{"formula": "Ni2SnTe2", "case": "freestanding sheet, bilayer, 180° twist, Te on top of Te", "xc": "r2SCAN+D3(BJ)", "vacuum work function [eV]": 4.99}
{"formula": "NiIrGe2", "sg": "Pmc21", "case": "1 + 1 superlattice", "xc": "DFT-r2SCAN", "power reflection coefficient at 589 nm [%]": 49.64, "589 nm refractive index": 3.442, "absorption index k at 589 nm": 2.758, "193 nm refractive index": 1.842, "absorption index k at 193 nm": 2.536}
{"formula": "TaCu2Pd", "sg": "Pmmn", "xc": "MS-PBEl", "average DOS within approximately ±0.4 eV of the Fermi level [states/eV per atom]": 0.469}
{"formula": "CdBr2 (cadmium bromide)", "case": "freestanding sheet", "xc": "PBEsol+D3", "E_vac − E_VBM [eV]": 7.34}
{"formula": "LuScNAs", "sg": "P2/m", "case": "1/1 superlattice", "xc": "DFT-PBEsol", "average DOS within approximately ±0.4 eV of the Fermi level [states/eV per atom]": 0.289}
{"formula": "CoSnPb", "sg": "P4/nbm", "case": "2/2 superlattice", "xc": "SevenNet-0 (machine-learned potential)", "volume [A^3/atom]": 20.1}
{"formula": "NiPtO4", "sg": "P-3m1", "case": "1/1 superlattice", "xc": "rVV10", "bulk elastic modulus [GPa]": 79}
{"formula": "Zr2Mn2Co2SnPb", "sg": "P-4m2", "case": "1 + 1 superlattice", "xc": "DFT-r2SCAN", "remark": "not the ground state; doubtful: the cells may be in different spin or electronic states, so their differences needn't come from the stated change", "mass density [g cm⁻³]": 9.056, "nearest-neighbor distance averaged over all atoms [Å]": 2.774, "average distance d_avg from Sn to the 8 nearest atoms [Å]": 2.764}
{"formula": "rock-salt tantalum carbide", "sg": "Fm-3m", "xc": "rev-vdW-DF2", "bulk elastic modulus [GPa]": 335, "observed": "bulk modulus 283 GPa (rock salt, single crystal, from measured single-crystal elastic constants)"}
{"formula": "6R-tantalum disulfide", "sg": "R3m", "xc": "HISS", "average DOS within approximately ±0.4 eV of the Fermi level [states/eV per atom]": 0.412}
{"formula": "CrSCl (chromium sulfide chloride)", "case": "freestanding sheet, parallel-stacked bilayer, Cl on top of Cl", "xc": "TM", "remark": "doubtful", "EA [eV]": 5.47}
{"formula": "HfZrGe4", "sg": "C2/m", "case": "2 + 2 superlattice", "xc": "PET-MAD-S 1.6 (machine-learned potential)", "ΔH_f [eV/atom]": -0.55}
{"formula": "GeS2 (germanium disulfide)", "sg": "P42/nmc", "xc": "DFT-r2SCAN", "strong optical absorption onset E_onset at 10 μm⁻¹ [eV]": 3.751, "power reflection coefficient at 589 nm [%]": 21.42, "589 nm refractive index": 2.721, "absorption index k at 589 nm": 0.068, "193 nm refractive index": 2.265, "absorption index k at 193 nm": 1.956, "observed": "GeS2 (amorphous): refractive index 2.1635 (at 532 nm)"}
{"formula": "ThSi2-type YSi2", "sg": "I41/amd", "xc": "DFT (LDA)", "average DOS within approximately ±0.4 eV of the Fermi level [states/eV per atom]": 0.445}
{"formula": "Ba2HFI2", "sg": "P-4m2", "case": "1/1 superlattice", "xc": "DFT-PBEsol", "volume [A^3/atom]": 27.5}
{"formula": "Ba2H2O2BrCl", "sg": "P3m1", "case": "1 + 1 superlattice", "xc": "DFT-PBEsol", "volume [A^3/atom]": 22.0}